Crystal; Symmetry; Case; Theory; Result; measured
V2TiO5; Cmcm, orthorhombic; -; HSE06 hybrid DFT; calculated bandgap 1.72 eV; -
ordered Hf0.5Ti0.5Au; P4mm, tetragonal; at 10 GPa; DFT-LDA; mean atomic volume 16.3 Å³/atom; -
RbScTe2; P63/mmc, hexagonal; +0.8% (0001) biaxial strain; DFT (PBEsol); mean atomic volume 33.1 Å³/atom; -
Al3PAs2; I4/mmm; -; MACE-MPA-0 (machine-learned potential); lowest optical phonon frequency at Γ (imaginary shown as negative) 66.14 1/cm; -
cristobalite-type AlPO4; I-4; -2% biaxial strain in the (001) plane; MS-PBEl; calculated bandgap 6.42 eV; unstrained AlPO4 (phase not stated): optical gap = 8.1 eV
Al4N3P; P3m1; at 12 GPa; HSE06 hybrid DFT; average DOS within approximately ±0.2 eV of the Fermi level 0.017 states/eV per atom; -
MnAuGa; P63/mmc; -; PET-OMat-S (machine-learned potential); mean atomic volume 16.2 Å³/atom; -
RbTlTeSe4; Cm; -; RPA@r2SCAN; enthalpy of formation -0.48 eV atom⁻¹; -